DFT results

When Sc at the Si position next to vanadium at the Si position in 4H-carborundum (4H polytype, charge +1, spin 1/2, on the quasi-cubic site of Si and the quasi-cubic site of Si, about C1 symmetry, nucleus: Si with 4 C at 1.86 to 1.88 Å, 1.86 Å from the atom with the most spin, mean of 2 alike) is calculated with HSE06 (remark: the isotropic part lacks core polarization), the Si-29 contact hyperfine constant is 28.6 MHz and the anisotropic HF interaction constant b for ²⁹Si (defined by A∥ = a + 2b) is -0.61 MHz.